Computed values

hexagonal InPt<sub>2</sub> (P6<sub>3</sub>/mmc, hexagonal), lattice parameters set to Ni<sub>2</sub>In values by optB88-vdW => density of states within about 0.2 eV of the Fermi level 0.255 states/eV per atom
hexagonal ZnV<sub>4</sub>C<sub>2</sub>As (P-6m2, hexagonal) by DFT-HSE06 => density of states within about 0.2 eV of the Fermi level 0.362 states/eV per atom
orthorhombic Cu<sub>5</sub>W (Amm2, orthorhombic), (100) biaxial strain, ε = -4.5% by DFT-PBEsol => density of states within about 0.2 eV of the Fermi level 0.516 states/eV per atom, energy relative to the unstrained cell 67.83 meV/atom, mean in-plane stress, positive in tension -21.76 GPa
orthorhombic SnSeTe (Immm, orthorhombic), pressure: 4.5 GPa by optB86b-vdW => density of states within about 0.2 eV of the Fermi level 0.303 states/eV per atom
A15 Cr3Pt (Pm-3n), +0.75% biaxial strain in the (111) plane by DFT-PBEsol => density of states within about 0.2 eV of the Fermi level 1.430 states/eV per atom, energy relative to the unstrained cell 1.175 meV/atom, mean in-plane stress, positive in tension 2.150 GPa
trigonal Al<sub>5</sub>Rh (P-3m1, trigonal) by DFT-PBEsol => density of states within about 0.2 eV of the Fermi level 0.457 states/eV per atom
MnIn2SnO6 (R3), +1.5% biaxial strain in the (10-10) plane by DFT-PBEsol => density of states within about 0.2 eV of the Fermi level 0.209 states/eV per atom, spin polarisation near the Fermi level 93.27 %, largest spin moment on one atom 4.361 μB, energy relative to the unstrained cell 3.223 meV/atom, mean in-plane stress, positive in tension 3.070 GPa
orthorhombic Sn<sub>2</sub>CuTe<sub>3</sub> (Immm, orthorhombic), +2.4% uniaxial deformation along [100] by DFT-r2SCAN => density of states within about 0.2 eV of the Fermi level 0.387 states/eV per atom, energy relative to the unstrained cell 2.702 meV/atom, uniaxial stress, positive in tension 1.325 GPa
hexagonal Sn<sub>8</sub>Co (P-62m, hexagonal) by r2SCAN+rVV10 (remark: doubtful) => density of states within about 0.2 eV of the Fermi level 0.498 states/eV per atom
trigonal SnTaHfTe<sub>6</sub> (P3m1, trigonal) by MVS => density of states within about 0.2 eV of the Fermi level 0.315 states/eV per atom
rhombohedral UNaO<sub>4</sub> (R-3m, rhombohedral) by MS-PBEl => density of states within about 0.2 eV of the Fermi level 0.363 states/eV per atom
tetragonal Os<sub>4</sub>CuV<sub>5</sub> (P4/mmm, tetragonal) by DFT-r2SCAN => density of states within about 0.2 eV of the Fermi level 1.205 states/eV per atom, shear modulus (Hill average) 104.3 GPa, Young's modulus (Hill average) 278.0 GPa, elastic constant C11 397.8 GPa, elastic constant C12 219.2 GPa, elastic constant C13 237.4 GPa
cubic GaIr<sub>2</sub>Mn (Fm-3m, cubic) by DFT (LDA) => density of states within about 0.2 eV of the Fermi level 0.646 states/eV per atom, mean Fermi velocity 2.540 10⁵ m/s, spin polarisation near the Fermi level 95.30 %, largest spin moment on one atom 3.219 μB
trigonal Al<sub>2</sub>Mn<sub>3</sub>PdZr<sub>2</sub> (P3m1, trigonal), (10-10) biaxial strain, ε = +1.6% by DFT-r2SCAN => density of states within about 0.2 eV of the Fermi level 0.439 states/eV per atom, spin polarisation near the Fermi level -30.19 %, largest spin moment on one atom 3.948 μB
tetragonal Rh<sub>3</sub>Mn<sub>2</sub>Li (P4/mmm, tetragonal) by DFT-PBEsol => density of states within about 0.2 eV of the Fermi level 0.849 states/eV per atom, spin polarisation near the Fermi level 68.11 %, largest spin moment on one atom 3.057 μB
trigonal manganese disulfide (P-3m1, trigonal), (0001) biaxial strain, ε = +1.2% by MVS => density of states within about 0.2 eV of the Fermi level 0.192 states/eV per atom, mean Fermi velocity 3.824 10⁵ m/s, spin polarisation near the Fermi level 87.79 %, largest spin moment on one atom 3.376 μB [lab value: unstrained MnS2 (Pa-3): ordered moment 5 μB (for Mn, 4.2 K)]
orthorhombic Ni<sub>5</sub>CoGe<sub>3</sub> (Amm2, orthorhombic) by DFT-PBEsol => density of states within about 0.2 eV of the Fermi level 0.626 states/eV per atom, spin polarisation near the Fermi level -3.12 %, largest spin moment on one atom 0.516 μB
monoclinic Pd<sub>4</sub>Pt<sub>3</sub>Co (C2/m, monoclinic) by DFT-HSE06 => density of states within about 0.2 eV of the Fermi level 0.530 states/eV per atom, spin polarisation near the Fermi level -44.49 %, largest spin moment on one atom 2.499 μB
orthorhombic SnPdAgAu (Ama2, orthorhombic), lattice parameters set to AuCuPdSn values by r2SCAN+rVV10 => density of states within about 0.2 eV of the Fermi level 0.341 states/eV per atom
orthorhombic Re<sub>3</sub>TaTi (Fmm2, orthorhombic) by WC => density of states within about 0.2 eV of the Fermi level 0.632 states/eV per atom
VFe2Pt2 (C2/m), +2% uniaxial strain along [010] by DFT-PBEsol (remark: doubtful) => density of states within about 0.2 eV of the Fermi level 1.032 states/eV per atom, spin polarisation near the Fermi level -26.76 %, largest spin moment on one atom 2.524 μB, energy relative to the unstrained cell 2.286 meV/atom, uniaxial stress, positive in tension 2.695 GPa
hexagonal SnInCu<sub>6</sub> (P-6m2, hexagonal), +1.5% (0001) biaxial strain, out-of-plane dimension fixed by DFT-PBEsol => density of states within about 0.2 eV of the Fermi level 0.312 states/eV per atom, energy relative to the unstrained cell 4.463 meV/atom, mean in-plane stress, positive in tension 3.668 GPa
trigonal InCuCo<sub>3</sub>Sb (P3m1, trigonal) by DFT-PBEsol => density of states within about 0.2 eV of the Fermi level 0.769 states/eV per atom, spin polarisation near the Fermi level 13.82 %, largest spin moment on one atom 0.454 μB
hexagonal manganese (P6<sub>3</sub>/mmc, hexagonal), pressure: 10 GPa by MS2 => density of states within about 0.2 eV of the Fermi level 1.141 states/eV per atom